formula  space group  case  theory  result
LiTaS3  Pnma  +3% biaxial strain in the (010) plane  r2SCAN meta-GGA  longest Li–X distance (X = first-shell neighbor) 2.581 angstrom
LiCuZnHfS4  P222  +2% uniaxial strain along [010]  HSE06 hybrid DFT  longest Li–X distance (X = first-shell neighbor) 2.410 angstrom; mean transverse strain ε<sub>trans</sub> -0.700 %
monoclinic Li<sub>2</sub>NiBr<sub>5</sub>  #8  +1.6% biaxial strain parallel to (010)  DFT (PBEsol)  longest Li–X distance (X = first-shell neighbor) 2.661 angstrom; ε<sub>zz</sub> (z normal to the (010) plane) -2.161 %
monoclinic ordered Rb<sub>0.5</sub>Li<sub>0.5</sub>HBrCl  #5  [010] axis strained uniaxially by +1.2%  HSE06 hybrid DFT  longest Li–X distance (X = first-shell neighbor) 2.516 angstrom
beta-Li<sub>3</sub>TaO<sub>4</sub>  #15  [100] axis strained uniaxially by -3%  HSE06 hybrid DFT  longest Li–X distance (X = first-shell neighbor) 2.258 angstrom; mean transverse strain ε<sub>trans</sub> 1.101 %